According to r2SCAN+rVV10 with HSE06 band edges, the PtSi (101)/PbBr2 (001) interface (remark: this method failed a lab check: a barrier's change between two metals on one substrate) has a Φ_Bn of 1.35 eV and a Φ_Bp of 2.17 eV.
According to r2SCAN+rVV10, the tetragonal zirconia-type ZrO2 (001)/Cu3Au (111) interface (remark: this method failed a lab check: a work of adhesion's change between two substrates) has an ideal work of separation of 0.700 J/m2, a work of adhesion (capped at twice the metal surface energy) of 0.704 J/m2 and a contact angle (CA) of 125 deg.